WMoSi₄, (100)-oriented film, approximately 8 Å in thickness, {001}-oriented with respect to the parent tetragonal axes | WC | density of electronic states g(E) within roughly 0.2 eV on either side of the Fermi level 0.565 states/eV per atom
HfC (I4/mmm), N substituting for C, under +0.5% of biaxial strain in the (001) plane, 1 in 16 | SevenNet-0 (machine-learned potential) | energy of substitution -2.07 eV
K₄SeTe(112̄0) slab (R3̄m, No. 166), 11.1 Å thick film | HSE06@PBE | calculated minimum direct band gap 2.567 eV
PtNiSi2 (Pmn21), (100) surface, 3.5 Å film | r2SCAN+rVV10 (remark: doubtful: it includes the strain energy of another functional's geometry) | surface energy per unit area 1.92 J/m²
Cu₂SSe (P3m1, No. 156), neutral Se monovacancy (VSe) (site 1 of 3), periodic cell with 36 atoms | PBE | average outward relaxation of the first-neighbor shell around the defect 0.108 Å | maximum host-atom displacement 0.193 Å
Al₂SeS (P6₃mc, No. 186), free-standing 2D crystal, 3L | LDA (remark: doubtful) | ionization energy 5.59 eV
Pb₃S₂Se (P3̄m1, No. 164) | MACE-MPA-0 (machine-learned potential) | formation energy per atom -0.55 eV/atom
cubic ZrN(1 1 0) slab, 11.4 Å thick film | LDA | density of electronic states g(E) within roughly 0.2 eV on either side of the Fermi level 0.397 states/eV per atom